Computed values

optB88-vdW//rev-vdW-DF2 run on CH3N(a) → CH3(a) + N(a) on the Mo(321) facet (remark: not checked against measurements) finished: reaction energy (each species adsorbed separately) = -0.66 eV
PBE0-D3(BJ)//ωB97X-D3(BJ) run on PbH(g) + e⁻ → Pb⁻(g) + H(g) (remark: not checked against measurements) finished: thermochemical threshold energy at 0 K = 1.35 eV
transition-state theory on rev-vdW-DF2//r2SCAN+rVV10 run on clean (111) surface of copper, tetrakis(dimethylamido)hafnium adsorbed on a full inhibitor layer of 1,2,4-triazole (bound by triazole → C2H2N3* + ½ H2; 5.4 per nm²), less one molecule per cell,, A = 1.48 nm² per cell (remark: not checked against measurements; a better pose may have been missed; the inhibitors move aside, over an unknown barrier; with estimated vibrations) finished: Arrhenius activation energy of molecular desorption (250 °C) = 1.13 eV, log10 of the rate constant of molecular desorption in s⁻¹ (150 °C) = 8.8, log10 of the rate constant of molecular desorption in s⁻¹ (250 °C) = 11.4
HSE06 on r2SCAN geometries run on non-crystalline In–Ga–Zn oxide with [In]:[Ga]:[Zn] = 1:4:1, O atom (bonded to 1 In and 2 Ga; 2.83 Å from the defect) at an O vacancy (charge +2; the missing O was bonded to 1 In and 2 Ga; nearest metals Ga at 2.4 Å, In at 2.5 Å, Ga at 2.9 Å, Ga at 2.9 Å and Ga at 3.3 Å) (remark: such values missed their lab check; a learned potential made the glass) finished: quadrupole coupling C_Q of ¹⁷O = 4.72 MHz
DLPNO-CCSD(T)/CBS//B3LYP-D4 plus ωB97M-V/SMD solvation run on aqueous-phase conversion of H2SO4 and Ti(OH)3(NHTi(OH)3) to Ti(OH)3(OS(O)2(OH)) and Ti(OH)3(NH2), in pure water, 1 M undissociated molecules, continuum solvation only (remark: checked against only a few measurements) finished: Gibbs energy of reaction at 25 °C = -93.3 kJ/mol
rev-vdW-DF2 run on H diffusion into the Al/Rh-terminated RhAl(110) surface, 1.3 H atoms per nm², from the lowest-energy adsorption site to the lowest-energy subsurface site at depth ≤ 2.15 Å (remark: not checked against measurements) finished: overall barrier (without zero-point energy) = 1.20 eV, zero-point correction to the barrier = 0.01 eV, rate prefactor (300 °C) = 7.8e+12 s⁻¹
optB88-vdW//r2SCAN+rVV10 run on model native oxide of Cu: Cu2O(100), bridging OH coverage 5.6 per nm², inhibitor layer of trimethoxy(propyl)silane (bound by Si(nPr)(OMe)3 + H* → SiC5H13O2* + CH4O), A = 1.43 nm² per cell (remark: r2SCAN+rVV10 missed its lab check on layers' densities and losses; this layer may not form) finished: saturation coverage (until sites run out or further molecules gain over 0.5 eV less than the first) = 2.1 molecules per nm²
HSE06-D3(BJ) on r2SCAN+rVV10 geometries run on single-layer GaSe capped with an antiparallel SnS2 monolayer in the AbbA CbA arrangement, atomic planes listed from the bottom, A/B/C for anions, layers strained to share one in-plane unit cell (remark: not checked against measurements; sensitive to the layer spacing, which this method didn't relax) finished: energy relative to AbbA BaC stacking = -2.78 meV per unit cell
B2GP-PLYP-D3(BJ)//ωB97X-D3(BJ) run on reaction ZrClBr(g) + e⁻ → ZrBr(g) + Cl⁻(g) (remark: not checked against measurements; a ground state's spin is unsure) finished: thermochemical threshold energy at 0 K = 1.92 eV
B3LYP-D4/C-PCM run on first intermediate in the aqueous cleavage of the Si-N bond of Si(NHSiH3)(OH)2-NHSiH3 (a cluster model of silicon nitride) by water, 3 further explicit waters, in pure water, associative path; at this point: adduct finished: Si-N distance (bond to the leaving group) = 1.802 Å
hybrid DFT (HSE06) run on monoclinic O2Zr (#14), point defect Si_Zr, net spin moment: 1 μB for charge +1, 0 μB for charge 0, metastable defect configuration for charge +1 (remark: such energies were too low in their lab check) finished: vertical emission energy if radiative (electron capture at charge +1) = 3.00 eV
HISS run on one F atom replacing one O atom in a-InGaZnO4 cooled at a rate of 270 K ps⁻¹, EF − E_CBM = 0, vs. ½F2 and ½O2 (remark: a learned potential made the glass; not checked against measurements) finished: standard deviation over sites of the formation energy (charge +1) = 0.42 eV
PBE0-D3(BJ)//ωB97X-D3(BJ) run on gas-phase ion-pair formation e⁻ + Mo(O)EtCl → Mo(O)Et⁺ (rearranged) + Cl⁻ + e⁻ (remark: not checked against measurements; a ground state's spin is unsure) finished: thermochemical threshold energy at 0 K = 8.31 eV
ωB97M-V//ωB97X-D3(BJ) run on gas-phase dissociation Zr(OMe)⁺ → Zr⁺ + OCH3 (remark: not checked against measurements; an atom's spin-orbit lowering may be too small) finished: dissociation energy at 0 K = 5.28 eV
r2SCAN with HSE06 band edges + a polaron self-interaction correction run on B-O5Ta2, point defect H_O, 8f Wyckoff site, 2 Ta neighbours, mean distance 1.92 Å (remark: the host's gap is unsure; this method missed its lab check) finished: transition level above valence band (+1/0) = 4.20 eV, transition level below conduction band (+1/0) = 0.54 eV
PBE0-D3(BJ) run on gas-phase reaction GaMe2(OiPr) + NH3 → GaMe2(NH2) + iPrOH (remark: not checked against measurements; the saddle lies below the separated products; the reactants first form a complex; the barrier from the reactants' complex may be much higher) finished: activation enthalpy at 298 K (one step, from separated reactants) = -25.7 kJ/mol, activation entropy at 298 K and 1 bar (one step, from separated reactants) = -164 J/(mol K)
optB88-vdW//rev-vdW-DF2 run on Al(N(CH3)2)I2 adsorbed on Al/Sc-terminated Al3Sc(111) (remark: the same calculation in rev-vdW-DF2 missed its lab check) finished: adsorption energy (negative if bound) = -2.44 eV, formation energy (against Al(s), CH4(g), NH3(g), HI(g) and H2(g)) = -3.03 eV
ωB97M-V/SMD//B3LYP-D4 run on the aqueous cleavage of the Si-O bond of Si(OH)2-O in the ring Si(OH)2O(SiH2O)2 (a cluster model of strained SiO2) by F⁻, 3 further explicit waters, etchant at 1 mol/L, associative path (remark: this method missed its lab check) finished: Gibbs energy of the reactant complex relative to the separated reactants (25 °C) = 15.7 kJ/mol, Gibbs energy of the first transition state relative to the separated reactants (Si-F forms, 25 °C) = 33.7 kJ/mol, Gibbs energy of the intermediate relative to the separated reactants (adduct, 25 °C) = 17.8 kJ/mol, Gibbs energy of the second transition state relative to the separated reactants (Si-O breaks, 25 °C) = 43.7 kJ/mol, Gibbs energy of the product complex relative to the separated reactants (25 °C) = 16.6 kJ/mol
ωB97M-V/SMD//B3LYP-D4 run on sixth transition state in the aqueous cleavage of the Si-N bond of Si(NH2)F2-NHSiH3 (a cluster model of silicon nitride) by water, 3 further explicit waters, in pure water, associative path; at this point: Si-N breaks finished: Si-N Wiberg bond order (bond to the leaving group) = 0.10, intrinsic atomic orbital charge on the central Si = 1.93 e, intrinsic atomic orbital charge on the leaving N = -1.00 e
DFT (PBEsol) run on β-Si3N4(0001) with NH2 and NH coverages of 6.0 and 6.0 nm⁻², band of the antisymmetric N-H stretch of hydrogen-bonded NH2 bonded to N (mixed with the N-H stretch of NH bonded to Mo and N; one mode per cell) at the reacting site after the step N-MoF5* + N2H4 → N-MoF4(NHNH2)* + HF (earlier: MoF6 binds at N-H and loses F as HF; one surface proton had also moved), in-plane cell area of 1.5 nm² (remark: such values missed their lab check in r2SCAN+rVV10; the product may have lower forms) finished: harmonic wavenumber = 3435 cm-1
r2SCAN+rVV10//PBE0-D3(BJ) run on the gas-phase reaction Si(CH3)3(OCH(CH2N(CH3)2)(CH3)) → Si(CH3)3(OCHCH3) + CH3N(CH2)CH3 (remark: not checked against measurements) finished: reaction enthalpy at 298 K = 287.8 kJ/mol
DFT-LDA run on CaTiO3 perovskite with 1 Ti on Ca sites and 1 calcium vacancy per 8 f.u., lowest arrangement found, stress-free, space group Pmm2, pseudocubic axes a ≤ b ≤ c (remark: not checked against measurements; the cell is polar, so this may be a frozen ferroelectric's response; includes local shifts around the defects) finished: ionic polarization from formal charges = 39.3 μC/cm²
HSE06 on r2SCAN+rVV10 geometries run on barium-doped HfO2 in the polar Pca2_1 phase, Ba on 3.12% of cation sites with compensating V_O on 1.56% of O sites, (111) film, -3% biaxial strain, one Hf31BaO63 SQS, lowest-barrier unconstrained switching path found, 32 f.u. (remark: not checked against measurements) finished: switching barrier = 22.5 meV per formula unit
DFT (PBEsol) run on HfO2, polar orthorhombic Pca21 structure, O sublattice 3.12% vacant with no charge compensation, (001) film at 0% biaxial strain, Hf32O62 cell, uniform polarization reversal with the polar and spacer layers swapping roles (remark: not checked against measurements) finished: energy of the reversed state relative to the start, with the dopants left in place = 13.1 meV per formula unit, spontaneous polarization (half the charge switched along c) = 55.2 μC/cm²
r2SCAN+rVV10 run on Ru_5 on clean TiC(100), without surface reaction (remark: this method missed its lab check) finished: energy of the heaped or upright form less the flat-lying form = 0.50 eV
B2GP-PLYP-D3(BJ)//ωB97X-D3(BJ) run on gaseous SbH2(NEtMe), name: (ethylmethylamido)dihydridoantimony (remark: not checked against measurements; the ion is at best metastable) finished: adiabatic ionization energy = 7.48 eV, adiabatic electron affinity = -0.29 eV, anion vertical detachment energy = 0.91 eV
r2SCAN on HSE06 geometries run on Si, nearest-neighbor Sn_Si–F_i pair, 0 charge state, S = 1/2, symmetry close to Cs (remark: this charge is never the stable one; probably depends on the cell's size) finished: net spin on all the F atoms = 0.02 electrons, net spin on all the Si atoms = 0.83 electrons, net spin on all the Sn atoms = 0.15 electrons
r2SCAN on r2SCAN+rVV10 geometries run on arsenic-doped 2H-WSe2 (P63/mmc) at a doping level of 5.0×10²⁰ atoms/cm³ (1.56% Se-site substitution), bulk layered material, neutral dopants in a periodic supercell, r2SCAN+rVV10 lattice constants of the pristine host (remark: not checked against measurements) finished: change from spin-orbit coupling in the Fermi level's depth in the band (undoped host with as many holes in rigid bands) = -0.053 eV
rev-vdW-DF2 run on atomic chlorine on Ru(0001), 1.7 × 10¹⁴ Cl atoms/cm², lowest-energy position finished: vibrational frequency of Cl in the fixed host (lowest of three modes) = 121 cm⁻¹, vibrational frequency of Cl in the fixed host (middle of three modes) = 129 cm⁻¹, vibrational frequency of Cl in the fixed host (highest of three modes) = 247 cm⁻¹
DFT (PBEsol) run on the bcc Mo(001) / Ni-terminated CsCl-type NiAl(001) junction, listed from the bottom up, matched at 4:5 surface cells, strained by up to 0.8%, each crystal's close-packed rows turned from the last one's by 27° (remark: the same calculation in r2SCAN missed its lab check; an idealized interface) finished: work of adhesion (between the lower Mo and the upper NiAl) = 4.40 J/m²
PBE0-D3(BJ)/SMD//B3LYP-D4 run on Si-O bond breaking by H2O2(aq), without O-O scission, in SiO2 modeled as a Si(OSiH3)F2-OSiH3 cluster, 3 additional explicit H₂O, etchant at 1 mol L⁻¹, associative reaction path (remark: this method missed its lab check; in ωB97M-V/SMD it lies below a neighboring minimum, so is no barrier from that side) finished: Gibbs energy of the first transition state relative to the separated reactants (Si-O forms and H transfer, 25 °C) = 52.3 kJ/mol
r2SCAN+rVV10 run on amorphous Al2O3 with 7.2 OH groups/nm², surface Al atom (bonded to 5 O, and to F of the adsorbate; 1.9 Å below the adsorbate-free surface's top heavy atom) beside intact adsorbed TiF4, 0.90 nm⁻² coverage (remark: one small patch, and a learned potential made the glass; the surface is metastable, as it has a lower form; partly dissociated, with a bond stretched by over 18%; a bond of the surface opens) finished: shortest bond length Al-O = 1.85 Å, longest bond length Al-O = 2.12 Å, bond length Al-F (to the adsorbate) = 1.79 Å